Calculated properties

According to r2SCAN+SOC, the (100) surface of TaPd2Cu (I4/mmm) (7.7 Å film) has a surface energy of 2.29 J/m².